Crystal  Space group  Theory  Remark  E_f [eV/atom]
intermetallic TiNbCo₅Pt  Pmm2, orthorhombic  PET-OMat-S (machine-learned potential)  -  -0.3
silver copper lead selenide (Ag₂CuPbSe₄)  I4̄, tetragonal  SevenNet-l3i5 (machine-learned potential)  -  -0.1
CsBe₄As₂P  C2/m, monoclinic  SCAN  doubtful: it includes the strain energy of another functional's geometry  -0.3
Ag2CdGeS3Te  P1  GGA-PBEsol  -  -0.3